Calculations on ruthenium on the aluminum site in aluminum nitride (AlN) (q = -2, S = 3/2, approximately C_3v symmetry) with hybrid DFT (HSE06) yield a summed spin population Σρ(Al) of 0.24 electrons, a summed spin population Σρ(N) of 0.49 electrons and a summed spin population Σρ(Ru) of 2.27 electrons.